First-principles data

| crystal | symmetry | case | method | result |
|---|---|---|---|---|
| Zr$_{5}$Ru$_{4}$Cu | P4/mmm, #123 | (110)-oriented surface, 6.8 Å film | HSE | D(E) averaged from about 0.2 eV below to about 0.2 eV above E$_{F}$ 0.603 states/eV per atom |
| Co$_{2}$Al | Cmmm, #65 | - | PET-OMat-S (machine-learned potential) | Hill shear modulus 77.53 GPa; Hill-averaged Young's modulus 201.9 GPa; Hill-averaged Poisson ratio 0.302; isotropic aggregate V$_{P}$ 6.244 km/s; isotropic aggregate V$_{S}$ 3.326 km/s; Debye characteristic temperature from elastic data 491.0 K |
| Np | P4/nmm, #129 | (100)-oriented surface, 11.4 Å film | r²SCAN | D(E) averaged from about 0.2 eV below to about 0.2 eV above E$_{F}$ 2.435 states/eV per atom |
| Zr3MoV2Si3 | Amm2 | - | rSCAN | D(E) averaged from about 0.4 eV below to about 0.4 eV above E$_{F}$ 0.677 states/eV per atom; degree of spin polarisation around E$_{F}$ 18.62 %; largest local magnetic moment (spin contribution) 1.711 μB |